Computed values

formula; space group; system; theory; remark; result
Mo3Si; Pm-3n; free-standing 1.16 nm thick (100) film, 9 atomic layers, both faces Mo/Si-terminated, 300 K, current along the less conductive in-plane <100> axis; RPBE on rescaled r²SCAN geometries; not checked against measurements; "width-normalized ballistic conductance at ΔEF = -0.2 eV 9.92 G₀/nm; width-normalized ballistic conductance at ΔEF = -0.1 eV 10.8 G₀/nm; width-normalized ballistic conductance at ΔEF = +0.1 eV 10.6 G₀/nm; width-normalized ballistic conductance at ΔEF = +0.2 eV 10.6 G₀/nm"
TiSi2 (titanium disilicide); Fddd; freestanding 2.98-nm-thick (001)-oriented thin film, with a the shortest axis and c the longest, 14 atomic layers, with 5.1 F atoms/nm² adsorbed in an ordered layer on the top face, 300 K, current along [100]; RPBE on rescaled r²SCAN geometries; not checked against measurements; "Sharvin conductance per unit width 20.5 G₀/nm; ballistic Landauer conductance per cross-sectional area G/A 0.526 ×10¹⁵ S/m²; ratio of ballistic conductance per cross-sectional area to that of the bulk 0.795; bulk-normalized conductivity (CRTA, same τ as bulk) 0.633; ballistic conductance relative to the clean film along the same crystal direction 0.964"
Co (cobalt); Fm-3m; freestanding 3-nm-thick (111)-oriented thin film, 15 atomic layers, 300 K, current along [1-21]; DFT (PBEsol); not checked against measurements; "width-normalized ballistic conductance at ΔEF = -0.2 eV 45.0 G₀/nm; width-normalized ballistic conductance at ΔEF = -0.1 eV 47.4 G₀/nm; width-normalized ballistic conductance at ΔEF = +0.1 eV 51.5 G₀/nm; width-normalized ballistic conductance at ΔEF = +0.2 eV 54.5 G₀/nm"
NbP (niobium phosphide); I41md; freestanding 1.09-nm-thick (112)-oriented thin film, 10 atomic layers, unlike faces with the top one Nb-terminated, with 3.4 H atoms/nm² adsorbed in an ordered layer on the top face, 300 K, current along [11-1]; PBEsol + non-self-consistent spin-orbit coupling on rescaled r²SCAN geometries; "not checked against measurements; functionals differ widely on its moments"; "width-normalized ballistic conductance at ΔEF = -0.2 eV 1.95 G₀/nm; width-normalized ballistic conductance at ΔEF = -0.1 eV 1.88 G₀/nm; width-normalized ballistic conductance at ΔEF = +0.1 eV 3.01 G₀/nm; width-normalized ballistic conductance at ΔEF = +0.2 eV 2.65 G₀/nm"
Ta2Si (ditantalum silicide); I4/mcm; freestanding 1.6-nm-thick (110)-oriented thin film, 15 atomic layers, both faces Ta-terminated and cut 0.75 Å above the next Si layer, 300 K, current along [001]; PBEsol on rescaled r²SCAN geometries; not checked against measurements; "width-normalized ballistic conductance at ΔEF = -0.2 eV 11.0 G₀/nm; width-normalized ballistic conductance at ΔEF = -0.1 eV 12.5 G₀/nm; width-normalized ballistic conductance at ΔEF = +0.1 eV 11.6 G₀/nm; width-normalized ballistic conductance at ΔEF = +0.2 eV 9.30 G₀/nm"
TaAs (tantalum arsenide); I41md; freestanding 2.93-nm-thick (001)-oriented thin film, 20 atomic layers, unlike faces with the top one Ta-terminated, 300 K, current along the less conductive in-plane <100> axis; PBEsol on rescaled r²SCAN geometries; not checked against measurements; "Sharvin conductance per unit width 8.75 G₀/nm; ballistic Landauer conductance per cross-sectional area G/A 0.233 ×10¹⁵ S/m²; ratio of ballistic conductance per cross-sectional area to that of the bulk 5.74; bulk-normalized conductivity (CRTA, same τ as bulk) 4.03; majority-spin ballistic conductance fraction G_maj/(G_maj + G_min) 53 %"
CuAl2 (copper dialuminide); I4/mcm; freestanding 1.1-nm-thick (100)-oriented thin film, 11 atomic layers, both faces Al-terminated and cut 1.09 Å above the next Al layer, with 3.5 Cl atoms/nm² adsorbed in an ordered layer on the top face, 300 K, current along [010]; RPBE on rescaled r²SCAN geometries; "not checked against measurements; partly reconstructed from the ideal cut"; "width-normalized ballistic conductance at ΔEF = -0.2 eV 9.91 G₀/nm; width-normalized ballistic conductance at ΔEF = -0.1 eV 10.4 G₀/nm; width-normalized ballistic conductance at ΔEF = +0.1 eV 10.1 G₀/nm; width-normalized ballistic conductance at ΔEF = +0.2 eV 9.71 G₀/nm"
NiSi; Pnma; free-standing 3 nm thick (010) film, 18 atomic layers, with 3.5 H atoms/nm² adsorbed in an ordered layer on the top face, 300 K, current along [001]; r2SCAN meta-GGA; not checked against measurements; "width-normalized ballistic conductance at ΔEF = -0.2 eV 13.4 G₀/nm; width-normalized ballistic conductance at ΔEF = -0.1 eV 13.9 G₀/nm; width-normalized ballistic conductance at ΔEF = +0.1 eV 13.6 G₀/nm; width-normalized ballistic conductance at ΔEF = +0.2 eV 14.0 G₀/nm"
Mo2N (dimolybdenum nitride); I41/amd; freestanding 1.12-nm-thick (101)-oriented thin film, 18 atomic layers, both faces Mo-terminated and cut 0.94 Å above the next Mo/N layer, 300 K, current along [010]; PBEsol + non-self-consistent spin-orbit coupling on rescaled r²SCAN geometries; not checked against measurements; "Sharvin conductance per unit width 5.98 G₀/nm; ballistic Landauer conductance per cross-sectional area G/A 0.415 ×10¹⁵ S/m²; ratio of ballistic conductance per cross-sectional area to that of the bulk 0.441; bulk-normalized conductivity (CRTA, same τ as bulk) 0.262"
PtAl2; Fm-3m; free-standing 1.25 nm thick (110) film, 6 atomic layers, 300 K, current along [1-10]; PBEsol on rescaled r²SCAN geometries; not checked against measurements; "Sharvin conductance per unit width 10.4 G₀/nm; ballistic Landauer conductance per cross-sectional area G/A 0.645 ×10¹⁵ S/m²; ratio of ballistic conductance per cross-sectional area to that of the bulk 0.724; bulk-normalized conductivity (CRTA, same τ as bulk) 0.525"
WC (tungsten carbide); P-6m2; freestanding 0.71-nm-thick (0001)-oriented thin film, 5 atomic layers, both faces W-terminated, with 6.8 O atoms/nm² adsorbed in an ordered layer on the top face, 300 K, current along [1-100]; r2SCAN meta-GGA; not checked against measurements; "Sharvin conductance per unit width 4.00 G₀/nm; ballistic Landauer conductance per cross-sectional area G/A 0.436 ×10¹⁵ S/m²; ratio of ballistic conductance per cross-sectional area to that of the bulk 1.65; bulk-normalized conductivity (CRTA, same τ as bulk) 1.58; ballistic conductance relative to the clean film along the same crystal direction 0.851"
NbAs (niobium arsenide); I41md; freestanding 2.95-nm-thick (001)-oriented thin film, 20 atomic layers, unlike faces with the top one Nb-terminated, with 8.3 O atoms/nm² adsorbed in an ordered layer on the top face, 300 K, current along the more conductive in-plane <100> axis; r2SCAN meta-GGA; not checked against measurements; "width-normalized ballistic conductance at ΔEF = -0.2 eV 9.46 G₀/nm; width-normalized ballistic conductance at ΔEF = -0.1 eV 7.75 G₀/nm; width-normalized ballistic conductance at ΔEF = +0.1 eV 6.26 G₀/nm; width-normalized ballistic conductance at ΔEF = +0.2 eV 7.44 G₀/nm"
WSi2 (tungsten disilicide); I4/mmm; freestanding 1.14-nm-thick (110)-oriented thin film, 5 atomic layers, with 5.6 N atoms/nm² adsorbed in an ordered layer on the top face, 300 K, current along [1-10]; PBEsol on rescaled r²SCAN geometries; not checked against measurements; "width-normalized ballistic conductance at ΔEF = -0.2 eV 6.21 G₀/nm; width-normalized ballistic conductance at ΔEF = -0.1 eV 6.27 G₀/nm; width-normalized ballistic conductance at ΔEF = +0.1 eV 6.64 G₀/nm; width-normalized ballistic conductance at ΔEF = +0.2 eV 5.63 G₀/nm"
TaN (tantalum nitride); Fm-3m; freestanding 0.66-nm-thick (100)-oriented thin film, 3 atomic layers, 300 K, current along [001]; PBEsol + non-self-consistent spin-orbit coupling on rescaled r²SCAN geometries; not checked against measurements; "width-normalized ballistic conductance at ΔEF = -0.2 eV 11.6 G₀/nm; width-normalized ballistic conductance at ΔEF = -0.1 eV 12.4 G₀/nm; width-normalized ballistic conductance at ΔEF = +0.1 eV 12.9 G₀/nm; width-normalized ballistic conductance at ΔEF = +0.2 eV 12.4 G₀/nm"
AuAl2; Fm-3m; free-standing 0.64 nm thick (110) film, 3 atomic layers, 300 K, current along [1-10]; PBEsol on rescaled r²SCAN geometries; not checked against measurements; "Sharvin conductance per unit width 6.00 G₀/nm; ballistic Landauer conductance per cross-sectional area G/A 0.731 ×10¹⁵ S/m²; ratio of ballistic conductance per cross-sectional area to that of the bulk 1.02; bulk-normalized conductivity (CRTA, same τ as bulk) 0.813"
Al3Sc; Pm-3m; free-standing 1.3 nm thick (110) film, 9 atomic layers, both faces Al-terminated, with 4.2 F atoms/nm² adsorbed in an ordered layer on the top face, 300 K, current along [1-10]; r2SCAN meta-GGA; not checked against measurements; "Sharvin conductance per unit width 7.61 G₀/nm; ballistic Landauer conductance per cross-sectional area G/A 0.453 ×10¹⁵ S/m²; ratio of ballistic conductance per cross-sectional area to that of the bulk 0.793; bulk-normalized conductivity (CRTA, same τ as bulk) 0.467; ballistic conductance relative to the clean film along the same crystal direction 1.06"
Cu3Al; Pmmn; freestanding 0.64-nm-thick (010)-oriented thin film, with the a axis shorter than b, 5 atomic layers, both faces Al/Cu-terminated, 300 K, current along [001]; RPBE on rescaled r²SCAN geometries; not checked against measurements; "width-normalized ballistic conductance at ΔEF = -0.2 eV 7.95 G₀/nm; width-normalized ballistic conductance at ΔEF = -0.1 eV 8.14 G₀/nm; width-normalized ballistic conductance at ΔEF = +0.1 eV 7.50 G₀/nm; width-normalized ballistic conductance at ΔEF = +0.2 eV 8.06 G₀/nm"
TaP (tantalum phosphide); I41md; freestanding 1.14-nm-thick (001)-oriented thin film, 8 atomic layers, unlike faces with the top one Ta-terminated, with 9 H atoms/nm² adsorbed in an ordered layer on the top face, 300 K, current along the less conductive in-plane <100> axis; PBEsol + non-self-consistent spin-orbit coupling on rescaled r²SCAN geometries; not checked against measurements; "width-normalized ballistic conductance at ΔEF = -0.2 eV 5.11 G₀/nm; width-normalized ballistic conductance at ΔEF = -0.1 eV 4.89 G₀/nm; width-normalized ballistic conductance at ΔEF = +0.1 eV 3.62 G₀/nm; width-normalized ballistic conductance at ΔEF = +0.2 eV 2.70 G₀/nm"
Ni (nickel); Fm-3m; freestanding 1.1-nm-thick (110)-oriented thin film, 9 atomic layers, 300 K, current along [001]; r²SCAN on rescaled PBEsol geometries; not checked against measurements; "Sharvin conductance per unit width 18.2 G₀/nm; ballistic Landauer conductance per cross-sectional area G/A 1.27 ×10¹⁵ S/m²; ratio of ballistic conductance per cross-sectional area to that of the bulk 0.758; bulk-normalized conductivity (CRTA, same τ as bulk) 0.714; majority-spin ballistic conductance fraction G_maj/(G_maj + G_min) 37 %"
Nb (niobium); Im-3m; freestanding 1.17-nm-thick (110)-oriented thin film, 5 atomic layers, with 6.4 H atoms/nm² adsorbed in an ordered layer on the top face, 300 K, current along [1-1-1]; RPBE on rescaled r²SCAN geometries; not checked against measurements; "Sharvin conductance per unit width 17.7 G₀/nm; ballistic Landauer conductance per cross-sectional area G/A 1.16 ×10¹⁵ S/m²; ratio of ballistic conductance per cross-sectional area to that of the bulk 0.632; bulk-normalized conductivity (CRTA, same τ as bulk) 0.450; ballistic conductance relative to the clean film along the same crystal direction 0.860"
RhSi (rhodium silicide); Pnma; freestanding 1.91-nm-thick (001)-oriented thin film, 24 atomic layers, both faces Si-terminated and cut 0.93 Å above the next Rh layer, 300 K, current along [100]; PBEsol + non-self-consistent spin-orbit coupling on rescaled r²SCAN geometries; not checked against measurements; "Sharvin conductance per unit width 2.68 G₀/nm; ballistic Landauer conductance per cross-sectional area G/A 0.109 ×10¹⁵ S/m²; ratio of ballistic conductance per cross-sectional area to that of the bulk 0.924; bulk-normalized conductivity (CRTA, same τ as bulk) 0.819"
Au; Fm-3m; free-standing 0.71 nm thick (111) film, 3 atomic layers, with 6.8 N atoms/nm² adsorbed in an ordered layer on the top face, 300 K, current along [1-21]; RPBE on rescaled r²SCAN geometries; not checked against measurements; "width-normalized ballistic conductance at ΔEF = -0.2 eV 5.06 G₀/nm; width-normalized ballistic conductance at ΔEF = -0.1 eV 5.32 G₀/nm; width-normalized ballistic conductance at ΔEF = +0.1 eV 4.65 G₀/nm; width-normalized ballistic conductance at ΔEF = +0.2 eV 3.60 G₀/nm"
Ti (titanium); P63/mmc; freestanding 1.78-nm-thick (10-11)-oriented thin film, 16 atomic layers, both faces Ti-terminated and cut 0.37 Å above the next layer, 300 K, current along [11-2-3]; r2SCAN meta-GGA; "not checked against measurements; magnetic here, unlike the bulk, perhaps spuriously; functionals differ widely on its moments"; "width-normalized ballistic conductance at ΔEF = -0.2 eV 9.51 G₀/nm; width-normalized ballistic conductance at ΔEF = -0.1 eV 8.53 G₀/nm; width-normalized ballistic conductance at ΔEF = +0.1 eV 8.88 G₀/nm; width-normalized ballistic conductance at ΔEF = +0.2 eV 10.8 G₀/nm"
Al3Zr (zirconium trialuminide); I4/mmm; freestanding 0.42-nm-thick (110)-oriented thin film, D023 structure, 3 atomic layers, both faces Al-terminated, 300 K, current along [1-1-1]; RPBE on rescaled r²SCAN geometries; "not checked against measurements; partly reconstructed from the ideal cut"; "Sharvin conductance per unit width 1.52 G₀/nm; ballistic Landauer conductance per cross-sectional area G/A 0.275 ×10¹⁵ S/m²; ratio of ballistic conductance per cross-sectional area to that of the bulk 0.902; bulk-normalized conductivity (CRTA, same τ as bulk) 0.518"
PdSi (palladium monosilicide); Pnma; freestanding 0.84-nm-thick (100)-oriented thin film, 12 atomic layers, both faces Si-terminated and cut 0.97 Å above the next Pd layer, 300 K, current along [001]; PBEsol on rescaled r²SCAN geometries; not checked against measurements; "Sharvin conductance per unit width 2.70 G₀/nm; ballistic Landauer conductance per cross-sectional area G/A 0.251 ×10¹⁵ S/m²; ratio of ballistic conductance per cross-sectional area to that of the bulk 0.542; bulk-normalized conductivity (CRTA, same τ as bulk) 0.258"
Rh (rhodium metal); Fm-3m; freestanding 1.21-nm-thick (110)-oriented thin film, 9 atomic layers, with 9.8 F atoms/nm² adsorbed in an ordered layer on the top face, 300 K, current along [1-10]; RPBE on rescaled r²SCAN geometries; "not checked against measurements; functionals differ widely on its moments"; "width-normalized ballistic conductance at ΔEF = -0.2 eV 23.1 G₀/nm; width-normalized ballistic conductance at ΔEF = -0.1 eV 23.5 G₀/nm; width-normalized ballistic conductance at ΔEF = +0.1 eV 22.5 G₀/nm; width-normalized ballistic conductance at ΔEF = +0.2 eV 25.3 G₀/nm"
Ru (ruthenium); P63/mmc; freestanding 1.17-nm-thick (10-10)-oriented thin film, 10 atomic layers, both faces Ru-terminated and cut 0.78 Å above the next layer, with 8.7 F atoms/nm² adsorbed in an ordered layer on the top face, 300 K, current along [0001]; r2SCAN meta-GGA; "not checked against measurements; magnetic here, unlike the bulk, perhaps spuriously; functionals differ widely on its moments"; "width-normalized ballistic conductance at ΔEF = -0.2 eV 13.9 G₀/nm; width-normalized ballistic conductance at ΔEF = -0.1 eV 13.5 G₀/nm; width-normalized ballistic conductance at ΔEF = +0.1 eV 12.9 G₀/nm; width-normalized ballistic conductance at ΔEF = +0.2 eV 14.4 G₀/nm"
Al2Sc; Fd-3m; freestanding 1.09-nm-thick (111)-oriented thin film, 9 atomic layers, both faces Al-terminated and cut 1.64 Å above the next Sc layer, 300 K, current along [1-21]; RPBE on rescaled r²SCAN geometries; not checked against measurements; "width-normalized ballistic conductance at ΔEF = -0.2 eV 8.19 G₀/nm; width-normalized ballistic conductance at ΔEF = -0.1 eV 7.46 G₀/nm; width-normalized ballistic conductance at ΔEF = +0.1 eV 6.31 G₀/nm; width-normalized ballistic conductance at ΔEF = +0.2 eV 4.85 G₀/nm"
Nb3Al (triniobium aluminide); Pm-3n; freestanding 1.5-nm-thick (100)-oriented thin film, 11 atomic layers, both faces Al/Nb-terminated, 300 K, current along the more conductive in-plane <100> axis; PBEsol + non-self-consistent spin-orbit coupling on rescaled r²SCAN geometries; "not checked against measurements; functionals differ widely on its moments"; "Sharvin conductance per unit width 7.50 G₀/nm; ballistic Landauer conductance per cross-sectional area G/A 0.392 ×10¹⁵ S/m²; ratio of ballistic conductance per cross-sectional area to that of the bulk 0.433; bulk-normalized conductivity (CRTA, same τ as bulk) 0.239"
Os2Al3; I4/mmm; freestanding 2.83-nm-thick (001)-oriented thin film, 20 atomic layers, both faces Al-terminated and cut 1.26 Å above the next Os layer, 300 K, current along [110]; PBEsol + non-self-consistent spin-orbit coupling on rescaled r²SCAN geometries; not checked against measurements; "width-normalized ballistic conductance at ΔEF = -0.2 eV 28.8 G₀/nm; width-normalized ballistic conductance at ΔEF = -0.1 eV 23.6 G₀/nm; width-normalized ballistic conductance at ΔEF = +0.1 eV 16.2 G₀/nm; width-normalized ballistic conductance at ΔEF = +0.2 eV 13.6 G₀/nm"
OsAl; Pm-3m; freestanding 0.78-nm-thick (111)-oriented thin film, 9 atomic layers, both faces Al-terminated, 300 K, current along [1-21]; PBEsol on rescaled r²SCAN geometries; not checked against measurements; "width-normalized ballistic conductance at ΔEF = -0.2 eV 8.50 G₀/nm; width-normalized ballistic conductance at ΔEF = -0.1 eV 7.11 G₀/nm; width-normalized ballistic conductance at ΔEF = +0.1 eV 8.21 G₀/nm; width-normalized ballistic conductance at ΔEF = +0.2 eV 7.62 G₀/nm"
OsSi (osmium monosilicide); Pm-3m; freestanding 1.91-nm-thick (100)-oriented thin film, 13 atomic layers, both faces Si-terminated, 300 K, current along [010]; RPBE on rescaled r²SCAN geometries; "not checked against measurements; functionals differ widely on its moments"; "width-normalized ballistic conductance at ΔEF = -0.2 eV 16.1 G₀/nm; width-normalized ballistic conductance at ΔEF = -0.1 eV 16.5 G₀/nm; width-normalized ballistic conductance at ΔEF = +0.1 eV 13.7 G₀/nm; width-normalized ballistic conductance at ΔEF = +0.2 eV 11.6 G₀/nm"